{"compound": "Cs2H2Te", "space_group": "No. 15", "system": "-1% (010) biaxial strain", "method": "PBEsol", "electron band mass [mₑ]": 0.53}
{"compound": "antipolar orthorhombic ZrO2", "method": "PBEsol", "electron band mass [mₑ]": 1.35}
{"compound": "fcc Ar", "system": "at 6 GPa", "method": "HSE06+D3", "electron band mass [mₑ]": 0.47, "experimental value": "Ar (solid, Fm-3m) at ambient pressure: electron mass = 0.5 m_e (from Wannier series of Xe impurity, impurity exciton spectra)"}
{"compound": "skippenite (Bi2Se2Te)", "space_group": "No. 166", "method": "HSE06+D3", "electron band mass [mₑ]": 0.15}
{"compound": "Sn2SeTe", "space_group": "Cm", "method": "rev-vdW-DF2", "remark": "doubtful: the gap is so narrow that the bands may be inverted", "electron band mass [mₑ]": 0.18}
{"compound": "C12H8N2O4", "space_group": "P-1", "system": "at 4 GPa", "method": "MS0", "remark": "doubtful", "electron band mass [mₑ]": 0.88}
{"compound": "SiH3F", "space_group": "No. 14", "system": "+2.25% shear deformation between [001] and [010]", "method": "HSE06+D3", "electron band mass [mₑ]": 0.98}
{"compound": "Cs3RbSe2", "space_group": "No. 72", "method": "r2SCAN", "electron band mass [mₑ]": 0.34}
{"compound": "AgAuGeO2", "space_group": "No. 15", "method": "mBJ", "electron band mass [mₑ]": 2.26}
{"compound": "C5Cl3MnO5Sn", "space_group": "No. 14", "system": "+2% (001) biaxial strain, out-of-plane dimension fixed", "method": "HSE06", "electron band mass [mₑ]": 1.82}
{"compound": "BiSe2", "space_group": "C2/m", "system": "+1.5% biaxial strain in the (001) plane", "method": "r2SCAN+D3(BJ)", "electron band mass [mₑ]": 0.22}
{"compound": "ScBiO3", "space_group": "C2/m", "method": "r2SCAN", "electron band mass [mₑ]": 0.83}
{"compound": "AlGaS3", "space_group": "R3m", "method": "HSE06+D3", "electron band mass [mₑ]": 0.32}
{"compound": "K2PbHfSe4", "space_group": "No. 10", "method": "PBEsol", "remark": "doubtful", "electron band mass [mₑ]": 0.51}
{"compound": "Na3Ca3Sb2Bi", "space_group": "No. 189", "method": "rVV10+U+SOC", "electron band mass [mₑ]": 0.11}
{"compound": "alpha-cristobalite GeO2", "space_group": "No. 92", "method": "M11-L", "electron band mass [mₑ]": 0.47}